First-principles data

When initially clean monoclinic WO3(001) with 2.8 HBr per nm² adsorbed (1.08 nm² surface cell) is calculated with r2SCAN+rVV10 (remark: from a provisional projection), the mean Br-W ICOHP (added Br bonded to 1 W) is -3.67 eV and the mean Br-W bond order ICOBI (added Br bonded to 1 W) is 0.69.